Computed values

[r2SCAN shifted to the HSE06 gap] strontium cadmium oxide Sr₃CdO₄ (space group Cmmm): direct absorption edge (α = 1 μm⁻¹) = 3.82 eV, calculated absorption onset relative to the band gap = 0.27 eV, direct absorption edge (α = 10 μm⁻¹) = 4.55 eV, absorption coefficient at 589 nm from direct transitions = 0.00 per μm, η_max of an ideal 0.5 μm thick solar cell (direct transitions only) = 0.3 %
[r²SCAN] CuSb₂S₄ (space group Fd3̄m): interband imaginary permittivity ε″ at 3 eV = 17, interband imaginary permittivity ε″ at 5 eV = 9.0
[r²SCAN] Ni₃Rh₂ intermetallic (space group R3̄m): net spin moment = 0.8 μB per atom
[r²SCAN] ScPt₅Zn₄ intermetallic (space group P4/mmm): avg. Im ε_inter for λ from 800 to 2500 nm = 45
[r²SCAN] niobium manganese germanide NbMnGe (space group I4/mmm): magnetisation μ0M = 0.66 T, spin polarization at EF = 8 %
[r²SCAN] Li₂ScSbO (space group P4/mmm): real dielectric function ε1(633 nm) = 8.9, imaginary permittivity ε″ at 633 nm = 7.5
[r2SCAN+rVV10] cesium rubidium iodide Cs₅RbI₆ (space group C2/m): 44 component of the elastic stiffness tensor in Voigt notation = 9.9 GPa, 55 component of the elastic stiffness tensor in Voigt notation = 9.9 GPa, 66 component of the elastic stiffness tensor in Voigt notation = 5.9 GPa, 15 component of the elastic stiffness tensor in Voigt notation = -5.7 GPa, 25 component of the elastic stiffness tensor in Voigt notation = 5.7 GPa, 35 component of the elastic stiffness tensor in Voigt notation = 0.0 GPa
[r²SCAN] gold scandium selenide AuSc₆Se₅ (space group C2/m): 44 component of the elastic stiffness tensor in Voigt notation = 63.0 GPa, 55 component of the elastic stiffness tensor in Voigt notation = 62.7 GPa, 66 component of the elastic stiffness tensor in Voigt notation = 48.2 GPa, 15 component of the elastic stiffness tensor in Voigt notation = -18.1 GPa, 25 component of the elastic stiffness tensor in Voigt notation = 18.8 GPa, 35 component of the elastic stiffness tensor in Voigt notation = -0.3 GPa
[r2SCAN with spin–orbit coupling] VCr intermetallic (space group Pm3̄m): spin part of the magnetisation = 0.32 T
[r²SCAN] barium gold aluminum silicide Ba₂AuAl₄Si₃ (space group P4̄m2): crystal density = 5.01 g cm⁻³
[r²SCAN] Co₂Ni₂Ga intermetallic (space group R3̄m): partial DOS of Co 3d states at EF per eV and Co atom = 0.58, partial DOS of Ni 3d states at EF per eV and Ni atom = 0.60, partial DOS of Ga 4s states at EF per eV and Ga atom = 0.024, partial DOS of Ga 4p states at EF per eV and Ga atom = 0.20
[r2SCAN+rVV10] BaSiSe3 (space group C2/m): bulk modulus B0 = 32 GPa
[r²SCAN] Ce₂Ir₃Be intermetallic (space group R3̄m): Vzz at the Be nucleus = -0.37 ×10²¹ V/m², EFG asymmetry parameter η at the Be site = 0.00, abs(CQ) for Be = 0.468 MHz, highest Be NQR frequency = 0.234 MHz
[r2SCAN+U+rVV10] V₂Cl₃F (space group C2/m): in-plane electron effective mass = 4.7 m₀, electron DOS effective mass = 11 m₀, electron effective density of states (Nc) at 300 K = 9.2e+20 cm⁻³, energy distance to the next-lowest conduction band with the same spin orientation = 0.04 eV, hole effective mass mh* = 9.8 m₀, hole eff. mass (in-plane) = 6.6 m₀
[HSE06] Ni17S18 (space group R-3m): calculated band-gap energy = 0.0 eV
[HSE06] strontium tin sulfide SrSnS₂ (space group Pmn2₁): calculated minimum direct energy gap = 1.11 eV, calculated band-gap energy (incl. SOC) = 1.04 eV, calculated lowest direct bandgap including spin-orbit interaction = 1.07 eV
[r²SCAN] barium nickel platinum antimonide Ba₂NiPt₃Sb₄ (space group P4̄m2): DOS at the Fermi level (SOC included) = 0.57 per eV per atom
[r2SCAN+rVV10] lead selenide PbSe (space group Cmcm): electron effective mass = 0.21 m₀; vs experiment: PbSe (Fm-3m): electron mass 0.07 m_e (300 K)
[r²SCAN] ZrPTe (space group Immm): real dielectric function ε1(633 nm) = 11, imaginary permittivity ε″ at 633 nm = 11
[r2SCAN+rVV10] cesium lead sulfide Cs₅Pb₂S₄ (space group C2/m): real dielectric function ε1(633 nm) = 4.4, imaginary permittivity ε″ at 633 nm = 2.2
[r2SCAN+rVV10] niobium sulfide Nb₅S₂ (space group I4/mmm): abs. cross section per particle volume (small sphere in water, 400–700 nm) = 14 μm²/μm³, abs. cross section per particle volume (small sphere in water, 700–1350 nm) = 4.1 μm²/μm³
[r²SCAN] Ba3Si6O9N4 (space group P3): rate of change of the band gap with pressure = 67.2 meV/GPa, calculated bandgap volume deformation potential αV = -6.06 eV, calculated derivative of the smallest direct gap with respect to ln V = -6.09 eV, bulk modulus = 90.2 GPa
[r2SCAN+U] denningite-type CuMnTe₄O₁₀: energy above the hull (EAH) = 0.0 meV/atom, crystal density = 5.32 g cm⁻³, heat of formation with spin-orbit effects included = -1.252 eV atom⁻¹
[r2SCAN+rVV10] tantalum nickel sulfide Ta₄Ni₃S₁₆ (space group C2/m): crystal density = 5.46 g cm⁻³
[r²SCAN] Zr6MnGe2 (space group P-62m) (remark: metallic, and in good metals electrons carry most of the heat): B/G = 1.94, longitudinal sound velocity = 5.18 km s⁻¹, speed of sound (transverse waves) = 2.86 km s⁻¹, vm = 3.19 km s⁻¹, θ_Debye = 349 K, lower limit of lattice thermal conductivity = 0.82 W m-1 K-1
[r2SCAN+rVV10] cesium cerium plutonium selenide Cs₄Ce₃PuSe₈ (space group R3̄m): NN Pu–Se separation = 2.97 Å, NN Ce–Se separation = 2.99 Å, NN Cs–Se separation = 3.60 Å
[HSE06] SrCa(CO₃)₂ (space group C2/c): calculated band-gap energy = 6.8 eV
[r2SCAN+U+rVV10] Sr2CuO2I2 (space group I4/mmm): cell volume per atom = 23 Å³/atom
[r2SCAN+rVV10] Ca₃Ir intermetallic (space group Cmcm): worst-axis ρ0λ = 26.1 ×10⁻¹⁶ Ω m²
[r2SCAN+rVV10] MnGa₂TeSe₃ (space group P1): average partial charge on manganese by Bader partitioning = 1.08 e, average partial charge on gallium by Bader partitioning = 0.98 e, average partial charge on tellurium by Bader partitioning = -0.55 e, average partial charge on selenium by Bader partitioning = -0.83 e
[r²SCAN] CaNb₂O(P₄O₁₃)(P₂O₇) (space group C2/m): NN P–O separation = 1.47 Å, NN Nb–O separation = 1.72 Å, NN Ca–O separation = 2.28 Å
[r²SCAN] BaCaMg2Si2 (space group P-3m1): Drude plasma frequency = 1.54 eV, √⟨v_F²⟩ = 4.81 ×10⁵ m/s, λ × ρ0 = 104 ×10⁻¹⁶ Ω m², smallest intraband plasma frequency = 1.48 eV, maximum Drude plasma frequency = 1.65 eV, resistivity–mean free path product along the best axis = 95.2 ×10⁻¹⁶ Ω m²